DFT results

formula & space group & method & r2SCAN Sommerfeld coefficient [mJ/(mol K²)] \\
\hline
Ru7Ta & P-6m2 & r2SCAN with the coupling to phonons & 34.75 \\